First-principles data

At the DFT-HSE06 level, Ta2W [P-3m1] (remark: doubtful: it includes the strain energy of another functional's geometry) shows a ΔHf of -0.06 eV per atom.